First-principles data

At the r²SCAN+rVV10 level, orthorhombic Sr3H3I2Br (space group Cmme) shows a D_calc of 4.50 g/cm3 and a cohesive energy of 3.37 eV atom⁻¹.
According to PBE, from the optical spectrum, tetragonal Y2MgGe2 (yttrium magnesium germanide) (space group P4/mbm) (wavelength: 633, thickness: 10) has an intraband plasma energy ħω_p of 2.66 eV.
According to r²SCAN+rVV10, Cs2Cl3 (space group P42/mnm) has a net magnetic moment μ of 0.00 μB per atom.
According to vdW-DF-cx, monoclinic CsHBr2Cl2 (space group C2/m) has a theoretical smallest direct band-gap energy E_g,dir of 2.20 eV.
At the r²SCAN with independent particles and HSE06's gap, at 589 nm level, Nb3O7F (space group Cmm2) shows a double refraction at 589 nm (if that is longer than the direct-gap wavelength) of 0.137 and a n at 589 nm (for ħω < direct E_g) of 2.18.
According to Boltzmann equation in PET-MAD, on a structure that the potential relaxed and DFT didn't, monoclinic Na2PbCdO4 (sodium lead cadmium oxide) (space group P2/c) (temperature: 300) has an isotropic average of the lattice thermal conductivity κ_l at room temperature from MLP-based BTE calculations of 3.68 W/(m K), a lattice thermal conductivity along the most conductive direction at room temperature from the Boltzmann transport equation with a machine-learned potential of 4.78 W/(m K), a lattice thermal conductivity along the least conductive direction at room temperature (BTE, machine-learned potential) of 2.61 W/(m K), an anisotropy factor κ_lat(max)/κ_lat(min) at room temperature from the BTE with MLIP force constants of 1.83, a MLIP-BTE average κ_lat at room temperature with no isotope scattering of 3.70 W/(m K) and an average phonon linewidth as a percentage of frequency at room temperature from a BTE calculation with a machine learning potential (MLP) of 3.7 %.
According to r²SCAN, rhombohedral KTlZr2Te4 (potassium thallium zirconium telluride) (space group R-3m) (remark: the magnetic order is undecided) has a maximum local moment m_max of 0.49 μ_B, a magnetic polarization J of 0.07 T, an absolute DOS spin polarization at E_F of 20 % and an energy of the lowest non-ferromagnetic order relative to the ferromagnetic state of 1 meV per magnetic atom.
At the r²SCAN+rVV10 level, tetragonal TlAgZnTe2 (thallium silver zinc telluride) (space group I-4m2) shows a mean atomic volume of 27.7 Å³/atom.
At the r²SCAN+rVV10 level, orthorhombic CsSnBr3 (cesium tin bromide) (space group Cmc21) shows a mean atomic volume of 38.7 Å³/atom.
At the DD-r²SCANH with spin-orbit coupling level, RbAu3Se2 (space group P-3m1) shows a difference between the lowest direct and fundamental band gaps (E_dir − E_g) in DD-r2SCANH of 0.52 eV.
At the r²SCAN+rVV10 level, monoclinic NaRbSb2S4 (space group P2/c) shows a mean atomic volume of 27.4 Å³/atom.
At the r²SCAN+rVV10 level, monoclinic Cs2Te2S (space group P21) shows a D_calc of 4.55 g/cm3, an E_hull (compound itself excluded from the hull) of 20 meV per atom and a cohesive energy of 2.89 eV atom⁻¹.
At the HSE06 level, triclinic Zn2P2Se6 (space group P-1) shows a theoretical band gap E_g of 2.40 eV.
At the optB86b-vdW level, rhombohedral Sn3Se2I2 (space group R-3m) shows a theoretical band gap E_g of 0.31 eV.
According to r²SCAN, tetragonal Hg7In4 intermetallic (space group P4/mmm) has a D_calc of 10.57 g/cm3, a cohesive energy of 1.14 eV atom⁻¹ and a DOS at E_F of 0.404 per eV per atom.
According to r²SCAN, trigonal TiReTc intermetallic (space group P-3m1) has an E_hull (compound itself excluded from the hull) of 87 meV per atom, a cohesive energy of 6.54 eV atom⁻¹ and a DOS at E_F of 0.40 per eV per atom.